A Ti atom (bonded to 4 Cl, and to 2 Ir of the surface) of intact adsorbed TiCl4 on clean Ir(111) surface (coverage = 0.98/nm2) was studied in RPBE ΔSCF on r2SCAN+rVV10 geometries (remark: its lab check passed, but had no case like this; its calibration, in a metal, may not carry over; less sure for a transition metal in a compound), where its Ti 2p3/2 XPS peak position on a Fermi-referenced binding-energy scale calibrated with one measured line equals 455.17 eV.

A surface Ti atom (bonded to 5 N, and to O of the adsorbate; 0.1 Å below the adsorbate-free surface's top heavy atom) beside intact adsorbed EtCOOH on pristine TiN (100) facet (coverage = 0.86/nm2) was studied in r2SCAN ΔSCF on r2SCAN+rVV10 geometries (remark: its lab check passed, but had no case like this; its calibration, in a metal, may not carry over; at best metastable, as a reacted form is lower), where its Ti 2p3/2 XPS peak position on a Fermi-referenced binding-energy scale calibrated with one measured line equals 454.92 eV.